1. pristine Mo(110), band of the rock of CH3 bonded to three Mo (mixed with the symmetric Mo-C stretch of CH3 bonded to three Mo; the lower in wavenumber of 2 such; one mode per cell) at the reacting site after the step GaMe3 → GaMe2* + Me*, simulation cell of 1.1 nm²: PBEsol (remark: not checked against measurements; the product may have lower forms) absolute IR intensity A per cell (E-field perpendicular to the surface) 0.2 km/mol
2. amorphous InGaZnO$_4$ with 6.9 OH/nm², band of the Ga-O stretch of OH bonded to Ga and Hf (one mode per cell) at the reacting site after the step O-H* + HfCl4 → O-HfCl3* + HCl, simulation cell of 1.2 nm²: PBEsol (remark: not checked against measurements; one small patch, and a learned potential made the glass; the product may have lower forms; rough, from few k-points) IR intensity per cell summed over both in-plane directions 43 km/mol